## amorphous phase of InGaZnO$_4$ (270 K/ps quench), O atom (bonded to 3 In; 2.83 Å from the defect) at an O vacancy (charge +2; the missing O was bonded to 3 In and 1 Ga; nearest metals In at 2.2 Å, In at 2.3 Å, Ga at 2.3 Å, In at 2.7 Å and In at 3.4 Å)
r²SCAN results
remark: not checked against measurements; a learned potential made the glass; the structure isn't a minimum in HSE06; without the cell's charged background, about 0.2 eV higher per unit of positive charge; with the core hole its sign may differ
initial-state O 1s binding energy relative to the average for oxygen in the defect-free film: -0.25 eV
initial-state ΔBE(O 1s) vs. the same atom without the defect: 0.34 eV

## amorphous In-Ga-Zn oxide (In:Ga:Zn = 1:3:2), O atom (bonded to 2 Ga and 1 Zn; 3.65 Å from the defect) (the lower in shift of 2 such) at interstitial H (charge -1; as H on metal; nearest metals Ga at 1.6 Å, Ga at 2.4 Å, Zn at 2.4 Å, Ga at 2.8 Å and Zn at 2.9 Å)
r²SCAN results
remark: not checked against measurements; a learned potential made the glass; usually not the lowest form at this charge; includes a lasting rearrangement of the glass; without the cell's charged background, about 0.2 eV higher per unit of positive charge; with the core hole its sign may differ
initial-state O 1s binding energy relative to the average for oxygen in the defect-free film: -0.05 eV
initial-state ΔBE(O 1s) vs. the same atom without the defect: -0.29 eV

## amorphous 5:1:6 indium-gallium-zinc oxide, O atom (bonded to 1 In and 3 Zn; 1.61 Å from the defect) at interstitial H (charge -1; as a hydroxyl; nearest metals In at 2.2 Å, Zn at 2.4 Å, Zn at 2.5 Å, In at 2.5 Å and In at 2.9 Å)
r²SCAN results
remark: not checked against measurements; a learned potential made the glass; metals trap two of the electrons, and in HSE06 such forms are almost never as stable as charge +1; includes a lasting rearrangement of the glass; without the cell's charged background, about 0.2 eV higher per unit of positive charge; with the core hole its sign may differ
initial-state O 1s binding energy relative to the average for oxygen in the defect-free film: -0.18 eV
initial-state ΔBE(O 1s) vs. the same atom without the defect: 0.25 eV

## amorphous In-Ga oxide (In:Ga = 3:1), O atom (bonded to 2 In and 1 Ga; 2.85 Å from the defect) at interstitial H (charge +1; as a hydroxyl; nearest metals In at 2.8 Å, Ga at 2.9 Å, In at 2.9 Å, In at 3.1 Å and In at 3.1 Å)
r²SCAN results
remark: not checked against measurements; a learned potential made the glass; includes a lasting rearrangement of the glass; without the cell's charged background, about 0.2 eV higher per unit of positive charge; with the core hole its sign may differ
initial-state O 1s binding energy relative to the average for oxygen in the defect-free film: 0.12 eV
initial-state ΔBE(O 1s) vs. the same atom without the defect: -0.29 eV